- H-terminated Si0.5Ge0.5(100)(2×1) (one H per dimer atom) vs. amorphous SiO2 with 4.1 OH/nm², initial uptake of (cyclopentadienyl)tris(dimethylamido)hafnium with no inhibitor, gas-phase precursor at a pressure of 10 Pa: transition-state theory on optB88-vdW//r²SCAN+rVV10 (no better than guessing on published processes) (remark: r2SCAN+rVV10 missed its lab check on sticking probabilities; first steps on ideal surfaces, not a film's selectivity; one patch of a glass that a learned potential made; the slab has a lower form; this approach missed its lab check on selectivity) uptake-rate ratio, H-terminated SiGe over SiO2, as log10, at 150 °C -0.7, uptake-rate ratio, H-terminated SiGe over SiO2, as log10, at 250 °C -1.7, uptake-rate ratio, H-terminated SiGe over SiO2, as log10, at 350 °C -2.4